We ran r2SCAN meta-GGA on Ca4AlSi3 (Pmm2) and found that its atomic volume is 24.9 Å3/atom.